Simulation summary

HISS gives the (11-20) surface of In3AlAs4 in P3m1 (10.5 Å film) a calculated band gap of 1.92 eV. PET-OMat-S (machine-learned potential) gives Fe₆In₂Pb₃Sn in Imm2 (remark: not the ground state) a shear modulus (Hill average) of 41.97 GPa, a Young's modulus (Hill average) of 105.2 GPa, a highest zone-centre vibration of the computed cell of 228.9 cm⁻¹, an energy of mixing from Fe3InSn2 and Fe3InPb2 in the P6/mmm structure of 4.23 meV/atom, a Poisson's ratio (Hill average) of 0.253 and a longitudinal speed of sound in a polycrystal of 3.680 km/s. DFT (LDA) gives the CoNiZnZr (110) surface in F4̄3m (t_film = 8.5 Å) a calculated band gap of 0.00 eV. N12 gives the (001) surface of Ti3Nb2C4 in C2/m (13.1 Å film) a density of states within about 0.2 eV of the Fermi level of 0.565 states/eV per atom. BLYP gives a neutral H vacancy (6-fold site) in Fr₂H₄Mg in I4/mmm (35-atom simulation cell, with respect to the elemental phases) (remark: doubtful: it includes the strain energy of another functional's geometry) a formation energy of 1.11 eV. DFT-PBEsol gives a free-standing 2D crystal of GeSe₂Sn a lattice constant a of 4.161 Å, a lattice constant b of 8.194 Å and a height between the outermost atoms of 2.761 Å. optB88-vdW predicts that Ge-site Sn (9-fold site) in BaGe₄Pd₆ in P6̄m2 (1 of 12 replaced) has a density of states within about 0.4 eV of the Fermi level of 0.442 states/eV per atom. PBEsol+D3(BJ) predicts that the (010) surface of HgSnS in P21/m (6.0 Å film) has a calculated smallest direct gap of 1.064 eV. DFT-PBEsol predicts that Yb-site Lu in anti-Th3P4-type As₃Yb₄ (1 of 16 replaced) has a substitution energy of -0.95 eV. DFT-r2SCAN gives neutral antisite Ti on the Pd sublattice in Pd₃Pt₃Ti₂ in P6₃/mmc (48-atom simulation cell, with respect to the elemental phases) a formation energy of 0.24 eV. DFT-HSE06 gives GeSiSn in I4̄m2 a calculated widest gap near the Fermi level of 0.755 eV and a calculated gap between filled and empty levels of 0.755 eV. r2SCAN+D3(BJ) gives the H₄PdRb₂ (100) surface in P4₂/mnm (t_film = 8.7 Å) a surface energy of 0.28 J/m². DFT (LDA) gives a neutral N vacancy (site 1 of 2) in As₂B₅N₂P in Cm (30 atoms/cell) a net spin moment of the cell of 0.971 μB and a largest spin moment on one atom of 0.088 μB. DFT-r2SCAN predicts that the (001) surface of RbO4I in I41/a (6.5 Å film) has a surface energy of 0.18 J/m². DFT-HSE06 gives the LaZn₄ (110) surface in Cmcm (t_film = 10.6 Å) a calculated band gap of 0.00 eV. DFT-HSE06 gives vacancy-ordered double perovskite Cl₆HfRb₂ a calculated smallest direct gap of 5.557 eV.